Calculated properties

formula, space group, system, method, density of states N(E) averaged over approximately EF ± 0.4 eV [states/eV per atom]
Mg2In, "P-62m, #189", "Au-on-Mg substitution (Au_Mg) (12-fold site), with 5.56% gold", revPBE, 0.395